Calculated properties

1. L12 TiIr3 (Pm-3m), Y substituting for Ti, 1 in 8: HSE12s density of states within about 0.4 eV of the Fermi level 0.524 states/eV per atom
2. TiRh2Sn (I4/mmm), neutral Rh vacancy, 32-atom cell: hybrid DFT (HSE06) (remark: doubtful: the average over energy may be far from the value at the Fermi level itself, and can even change the other way) density of states within about 0.4 eV of the Fermi level 0.218 states/eV per atom
3. TaNi6Zn (P4/mmm), W substituting for Ta, 1 in 4: r2SCAN+rVV10 density of states within about 0.4 eV of the Fermi level 0.701 states/eV per atom
4. SrPtGa2Si (Fmm2): DFT (PBEsol) density of states within about 0.4 eV of the Fermi level 0.401 states/eV per atom
5. FeCo4Pd5PtCu (Pm): r2SCAN+rVV10 density of states within about 0.4 eV of the Fermi level 0.722 states/eV per atom, spin polarisation near the Fermi level -62.18 %, largest spin moment on one atom 3.369 μB
6. Pt5Al (Cmmm), cobalt-for-platinum substitution (CoPt) (site 1 of 3), 1 of 30 replaced: r2SCAN+rVV10 density of states within about 0.4 eV of the Fermi level 0.622 states/eV per atom, spin polarisation near the Fermi level -1.08 %, net spin moment of the cell 3.319 μB, largest spin moment on one atom 2.187 μB
7. AlB2-type ScB2 (P6/mmm), strontium-for-scandium substitution (SrSc), Sr doping level: 12.5%: DFT (PBEsol) density of states within about 0.4 eV of the Fermi level 0.314 states/eV per atom
8. Pd9Cu2Bi (P4/mmm), gold-for-palladium substitution (AuPd) (site 2 of 4), 1 of 18 replaced: rev-vdW-DF2 density of states within about 0.4 eV of the Fermi level 0.824 states/eV per atom